Computed values

HSE06 gives a pair made of a Nb-for-Hf substitution and an Y-for-Hf substitution in monoclinic HfO2 in P21/c (charge +1, spin 1/2, about C1 symmetry, nucleus: Y with 7 O at 2.16 to 2.37 Å, part of the defect, 2.37 Å from the atom with the most spin) a site spin magnetisation (Voronoi-cell integration) of -0.004 electrons, a N_s↑ − N_s↓ in the atom's PAW sphere of -0.001 electrons, a p-orbital spin population in the atom's PAW sphere of -0.003 electrons and a N_d↑ − N_d↓ in the atom's PAW sphere of -0.006 electrons.

HSE06 gives a pair made of a B-for-Si substitution and a Ge-for-Si substitution in 4H-SiC (4H polytype, charge 0, spin 1/2, on the hexagonal site of Si and the hexagonal site of Si, about C1 symmetry, nucleus: Si with 4 C at 1.86 to 1.90 Å, 1.86 Å from the atom with the most spin) a site spin magnetisation (Voronoi-cell integration) of 0.007 electrons, a N_s↑ − N_s↓ in the atom's PAW sphere of -0.003 electrons, a p-orbital spin population in the atom's PAW sphere of -0.006 electrons and a N_d↑ − N_d↓ in the atom's PAW sphere of 0.010 electrons.